DFT results

Formula	Symmetry	Case	Theory	Remark	Result
CaCu2C2	Fddd	-	MACE-MPA-0 (machine-learned potential)	without LO-TO splitting	top zone-centre optical mode 542 1/cm
ZnN6	C2	-	GGA-PBEsol	-	theoretical energy band gap 3.50 eV
LuNbO4	C2/c	cell parameters taken from BiNbO4	r²SCAN	-	mean nearest-neighbour distance 1.972 Å; mean distance between the lutetium site and the 8 closest atoms 2.418 Å
Ti2Se	P63/mmc	-	optB86b-vdW	-	density of electronic states g(E) within roughly 0.2 eV on either side of the Fermi level 0.647 states/eV per atom
CdHgZn2Se4	Cm	uniaxial [100] strain of +2%, laterally clamped	HSE	-	mean nearest-neighbour distance 2.536 Å; d_min(Cd–first shell) 2.649 Å; longest Cd–X distance (X = first-shell neighbor) 2.662 Å
Ti3Mn2Fe	P4/mmm	(001) plane strained biaxially by +3%	GAM	doubtful	volume 15.1 Å³/atom
Ge5C	P2_1	+4.5% [010] uniaxial strain	HISS	doubtful: it relaxed to a cell whose proportions differ from the given one's by over 8%	E_strain 10.43 meV per atom; uniaxial stress (tension positive) 4.530 GPa
TaNb2MoP4	P3m1	-	HISS	-	density of electronic states g(E) within roughly 0.2 eV on either side of the Fermi level 0.253 states/eV per atom